Q: What does HSE06 give for a neutral copper vacancy defect (Vac(Cu)) (site 2 of 2) in Ti₂RhPtCu₂Al₂ [P4̄m2] (32-atom supercell, referenced to the pure elements) (remark: doubtful: it includes the strain energy of another functional's geometry)?
A: The defect formation enthalpy ΔHf is 0.62 eV.

Q: What does HSE06 give for a neutral indium vacancy defect (Vac(In)) (site 2 of 5) in In₅N₂P₃ [Cm] (30-atom supercell, referenced to the pure elements) (remark: doubtful: it includes the strain energy of another functional's geometry)?
A: The defect formation enthalpy ΔHf is 2.97 eV.

Q: What does SevenNet-0 (machine-learned potential) give for a neutral antimony vacancy defect (Vac(Sb)) in AgIn₃Sb₂Te₂ [P4̄m2] (32-atom supercell, referenced to the pure elements) (remark: doubtful)?
A: The defect formation enthalpy ΔHf is 1.39 eV.

Task: estimate the MACE-MPA-0 (machine-learned potential) result for a neutral indium vacancy defect (Vac(In)) (site 1 of 3) in ordered Sc₀.₁₂₅In₀.₇₅Al₀.₁₂₅N [C2/m] (32-atom supercell, referenced to the pure elements).
Answer: defect formation enthalpy ΔHf 1.96 eV

Task: estimate the r²SCAN result for a neutral scandium vacancy defect (Vac(Sc)) (14-fold site) in Sc₃CoAg₂ [Cmmm] (36-atom supercell, referenced to the pure elements).
Answer: defect formation enthalpy ΔHf 1.38 eV

Q: What does HSE06 give for a neutral antimony vacancy defect (Vac(Sb)) in Ti₆CoSb₂ [P6̄2m] (27-atom supercell, referenced to the pure elements) (remark: doubtful: it includes the strain energy of another functional's geometry)?
A: The defect formation enthalpy ΔHf is 4.32 eV.

Task: estimate the r²SCAN result for neutral nitrogen in an interstitial position (Nᵢ) in Hf₃Rh₂NiGa₂Al [Cm] (27-atom supercell, referenced to the pure elements) (remark: doubtful).
Answer: defect formation enthalpy ΔHf -0.90 eV

Q: What does PBEsol give for a neutral Al vacancy in AgAlSiTe4 [I-4] (35-atom cell, from the pure elements)?
A: The defect formation enthalpy ΔHf is 2.49 eV.

Task: estimate the r2SCAN+rVV10 result for a neutral native oxygen interstitial (Oᵢ) in Ba₃Ti₂MnO₉ [P3̄m1] (45-atom supercell, referenced to the pure elements).
Answer: defect formation enthalpy ΔHf 2.16 eV

Q: What does r²SCAN give for a neutral fluorine vacancy defect (Vac(F)) in LiBaAlF₆ [P312] (27-atom supercell, referenced to the pure elements)?
A: The defect formation enthalpy ΔHf is 7.03 eV.

Task: estimate the r2SCAN+D4 result for a neutral native aluminum interstitial (Alᵢ) in Ba₃AlN₃ [P6₃/m] (42-atom supercell, referenced to the pure elements).
Answer: defect formation enthalpy ΔHf -0.15 eV

Task: estimate the PBEsol+D3(BJ) result for a neutral magnesium vacancy defect (Vac(Mg)) (site 1 of 3) in Mg₃Cd₃S₅Se [Pm] (24-atom supercell, referenced to the pure elements) (remark: doubtful: it includes the strain energy of another functional's geometry).
Answer: defect formation enthalpy ΔHf 5.75 eV

Q: What does HSE06 give for neutral oxygen in an interstitial position (Oᵢ) in BaPtSnGe₂ [I4mm] (25-atom supercell, referenced to the pure elements) (remark: doubtful: it includes the strain energy of another functional's geometry)?
A: The defect formation enthalpy ΔHf is -2.09 eV.

Task: estimate the HSE06 result for a neutral native indium interstitial (Inᵢ) in ordered In₀.₂₅Ga₀.₅Al₀.₂₅As [I4̄] (40-atom supercell, referenced to the pure elements) (remark: doubtful: it includes the strain energy of another functional's geometry).
Answer: defect formation enthalpy ΔHf 4.39 eV

Q: What does PBEsol give for a neutral rhodium-on-zinc antisite defect (Rh(Zn)) in NbRhPtZn [I4̄m2] (32-atom supercell, referenced to the pure elements)?
A: The defect formation enthalpy ΔHf is -0.28 eV.

Q: What does PBEsol give for a neutral native phosphorus interstitial (Pᵢ) in In₅GaP₄Sb₂ [C222] (24-atom supercell, referenced to the pure elements) (remark: doubtful: it relaxed to a cell whose proportions differ from the given one's by over 8%)?
A: The defect formation enthalpy ΔHf is 2.18 eV.

Task: estimate the MACE-MPA-0 (machine-learned potential) result for a neutral oxygen vacancy defect (Vac(O)) (3-fold site) in ordered Rb₀.₅K₀.₅IO₃ [Pm] (30-atom supercell, referenced to the pure elements).
Answer: defect formation enthalpy ΔHf 1.66 eV

Q: What does optB88-vdW give for a neutral germanium vacancy defect (Vac(Ge)) in Sc₃Ir₃Ge₂Si [P31m] (27-atom supercell, referenced to the pure elements) (remark: doubtful: it includes the strain energy of another functional's geometry)?
A: The defect formation enthalpy ΔHf is 2.91 eV.

Q: What does BEEF-vdW give for a neutral La vacancy in cubic Laves phase LaAl2 [Fd-3m] (24-atom cell, Al-rich)?
A: The defect formation enthalpy ΔHf is 0.58 eV.

Task: estimate the optB86b-vdW result for a neutral zinc-on-gold antisite defect (Zn(Au)) (site 5 of 5) in Au₁₂AgZn₃ [P4/mmm] (32-atom supercell, referenced to the pure elements) (remark: doubtful: it includes the strain energy of another functional's geometry).
Answer: defect formation enthalpy ΔHf -0.13 eV

Task: estimate the PET-OMat-S (machine-learned potential) result for a neutral nickel vacancy defect (Vac(Ni)) (4-fold site) in Sr₂PdNi₃As₄ [P4̄m2] (30-atom supercell, referenced to the pure elements).
Answer: defect formation enthalpy ΔHf 0.32 eV

Q: What does r²SCAN give for a neutral Zr vacancy (site 3 of 3) in Zr3Nb3C2N4 [P4mm] (48-atom cell, from the pure elements)?
A: The defect formation enthalpy ΔHf is 3.41 eV.

Q: What does PET-MAD-S 1.6 (machine-learned potential) give for a neutral germanium vacancy defect (Vac(Ge)) (site 1 of 8) in Sn₅Ge₈Si [Cm] (42-atom supercell, referenced to the pure elements)?
A: The defect formation enthalpy ΔHf is 1.86 eV.

Q: What does PET-OMat-S (machine-learned potential) give for a neutral Se-on-Pd antisite in a sheet of Pd2Se3 (20-atom cell, Pd-rich)?
A: The defect formation enthalpy ΔHf is 1.94 eV.